Formula & Space group & Theory & Result \\
\hline
Sr5Ti2O9 & I4/mmm & DFT-HSE06 & calculated min. direct gap 3.52 eV \\
LaAgSI2 & R-3m & r2SCAN+rVV10 & heat of formation -1.4 eV atom⁻¹ \\
monoclinic AlNbO$_{4}$ & No. 12 & r2SCANh & calculated min. direct gap 5.19 eV; D$_{calc}$ 4.37 g/cc; E$_{hull}$ (compound itself excluded from the hull) -29 meV atom⁻¹ \\
tetragonal Ca$_{3}$Ga$_{4}$Al$_{5}$ & No. 123 & DFT-r2SCAN & heat of formation -0.2 eV atom⁻¹ \\